Calculated properties

| Compound | Symmetry | System | Functional | Remark | Result | observed |
|---|---|---|---|---|---|---|
| Hf2CN | I41/amd | O substituting for N, 1 in 8 | DFT (PBEsol) | - | substitutional energy -1.4 eV | - |
| MnCoCdSi | #99 | - | DFT-LDA | doubtful: it includes the strain energy of another functional's geometry | ΔH_f -0.2 eV/atom | - |
| LiCdPSe4 | I-4 | (100) surface, 9.3 Å film | DFT (PBEsol) | - | electron affinity χ 3.9 eV | - |
| Sr2MnGe2OS6 | P-421m | In substituting for Ge, 1 in 8 | r2SCAN meta-GGA | not the ground state | computed largest spacing between adjacent energy levels near the Fermi level 1.681 eV; computed energy gap between occupied and unoccupied states 0.000 eV | undoped Sr2MnGe2OS6 (tetragonal, P-421m): band gap = 3.51 eV |
| ZrNiBi | #63 | - | rVV10 | - | N(E) within ~0.2 eV of E_F 0.642 states/eV per atom | - |
| InAlSe2 | P-1 | (010) surface, 15.1 Å film | DFT (PBEsol) | - | computed bandgap energy 0.9 eV | - |
| (001)-oriented Ca₃Mg₂In₂ surface | #71 | 10.5 Å film | mBEEF | - | WF 2.6 eV | - |
| (001)-oriented IrAsTe surface | #198 | 9.2 Å film | r2SCAN+rVV10 | - | ionization potential 5.0 eV | - |